DFT results

At the HSE06 level, an O_i-Zr_Hf pair in polar orthorhombic hafnium oxide (Pca21, orthorhombic) (charge -1, spin 1/2, about C1 symmetry, nucleus: Hf with 7 O at 2.05 to 2.22 Å, 2.07 Å from the atom with the most spin) (remark: this charge is never the stable one; the electron may be partly the host's own; the isotropic part lacks core polarization) shows a ¹⁷⁷Hf principal hyperfine coupling constant (smallest in magnitude) of -11.6 MHz, a ¹⁷⁷Hf principal hyperfine coupling constant (middle by magnitude) of -11.7 MHz and a ¹⁷⁷Hf principal hyperfine coupling constant (largest in magnitude) of -13.0 MHz.